Calculated properties

| Formula | Space group | Functional | Lowest optical phonon at the zone centre (negative if imaginary) [cm⁻¹] |
|---|---|---|---|
| LiIn3P2Te2 | P-4m2 | LDA | 31.10 |
| SnPdTe3Se | P3m1 | PBEsol | 39.39 |
| Li2NaTa3O9 | P-3m1 | MACE-MPA-0 (machine-learned potential) | -99.55 |
| Zr3Ta3In2 | I4mm | PBEsol | 78.06 |
| antifluorite Mg2Si | - | r2SCAN | 266.6 |
| InAl4P4As | Imm2 | PBEsol | 59.28 |
| C10H10Br2CdN6O2 | P-1 | rVV10 | 21.06 |
| MoWTiHf2N5 | Imm2 | MACE-MPA-0 (machine-learned potential) | -117.3 |